First-principles data

| compound | symmetry | case | theory | result | experimental value |
|---|---|---|---|---|---|
| TlBS2 | #166 | - | r2SCAN | D_calc 5.42 g/cm^3; E_hull (compound itself excluded from the hull) -28 meV per atom; cohesive energy of the solid 4.08 eV per atom | - |
| orthorhombic perovskite CdHfO3 | - | - | r2SCAN | formation enthalpy -2.79 eV per atom | - |
| calcium cadmium beryllium oxide CaCd24Be7O32 | #8 | - | HSE06 | formation enthalpy -1.41 eV per atom | - |
| CaLa2B10O19 | #5 | - | HSE06 | theoretical minimum direct band gap 7.62 eV | band gap = 8.3 eV |
| Sc6TeO12 | #148 | - | r2SCAN | D_calc 4.53 g/cm^3; E_hull (compound itself excluded from the hull) -23 meV per atom; cohesive energy of the solid 6.52 eV per atom | - |
| lithium zirconium iodide Li2ZrI6 | #162 | - | r²SCAN+rVV10 | D_calc 4.70 g/cm^3; E_hull (compound itself excluded from the hull) -20 meV per atom; cohesive energy of the solid 3.21 eV per atom | - |
| lanthanum magnesium ruthenium oxide La2MgRuO6 | #148 | interstitial sodium | r2SCAN | binding energy of a single interstitial Na atom -2.54 eV; voltage on addition of one Na atom -2.54 V; change in cell volume induced by one extra sodium atom 17.8 Å³; change in total magnetization of the cell upon insertion of one Na atom -1 Bohr magnetons | - |
| Sc5HfN5 | C2/m | - | r2SCAN | cell volume per atom 12.5 A^3/atom | - |
| W3Fe2Si3 | P63/mcm | (11-20) surface | r2SCAN | electron work function 4.93 eV | - |
| Ba(SCN)Cl | #11 | - | r²SCAN+U, at the ground state's structure | estimated depth of the Ce³⁺ 5d level below the conduction band edge 1.45 eV | - |
| lanthanum titanium oxide La4Ti3O12 | #148 | - | r2SCAN | elongation of the Wulff shape 1; degree of flatness of the equilibrium particle shape 1.24; largest {hkl} Wulff area fraction 19 %; mean specific surface energy of the Wulff polyhedron 1.127 J m⁻²; ΔE_f (5 nm particle) -3.537 eV per atom; equilibrium crystal shape (ECS) sphericity Ψ 0.95 | - |
| LiSr7Al16Si16O64 | #1 | - | PBEsol | theoretical bandgap 0.00 eV | - |
| CaAsP2 | #2 | (1 -1 0) facet | r2SCAN | surface energy σ 0.59 J m⁻² | - |
| calcium indium bromide Ca3In2Br8 | #166 | - | r²SCAN+rVV10 | D_calc 3.51 g/cm^3; E_hull (compound itself excluded from the hull) 36 meV per atom; cohesive energy of the solid 3.62 eV per atom | - |
| Pb2HgO2F2 | #12 | (0 0 1) facet | DD-RSH-CAM, as a correction to r²SCAN+rVV10 | ionization energy (IE) calculated with the DD-RSH-CAM hybrid functional 6.79 eV; depth of the DD-RSH-CAM conduction band minimum below the vacuum level 2.06 eV | - |
| Ga36ON36 | #8 | NSP calculation | r2SCAN | formation enthalpy -0.62 eV per atom | - |
| MnNi6Ge | P4/mmm | - | r2SCAN | maximum local magnetic moment 3.55 Bohr magnetons; magnetization 0.85 T; absolute value of the spin polarization at E_F 32 %; magnetic energy difference ΔE = E_other − E_FM (lowest-energy other order) 35 meV per magnetic atom | - |
| cadmium zinc selenide CdZn3Se4 | #215 | - | r²SCAN+rVV10 | elastic shear modulus 24 GPa; Young's modulus of elasticity 65 GPa | - |
| hafnium titanium nitride Hf2Ti2N3 | #12 | (1 0 1) facet | r2SCAN | electron work function 2.76 eV | - |
| yttrium silver telluride YAgTe2 | #113 | - | derived from a search for surface states (r²SCAN+rVV10) | bulk bandgap retention at the surface with a semilocal functional 100 % | - |
| bismuth gallium oxide BiGaO3 | #54 | - | HSE06 with spin-orbit coupling where it matters, over all directions | conduction-band effective mass 0.39 m₀ | - |
| Sb3AsS6 | Pmc21 | - | r²SCAN+rVV10 | cell volume per atom 24.0 A^3/atom | - |
| NaSr2Ge3O8(OH) | #2 | - | r2SCAN | cell volume per atom 14.3 A^3/atom | - |
| K2Ba2Te2O9 | #194 | - | r2SCAN | cell volume per atom 17.5 A^3/atom | - |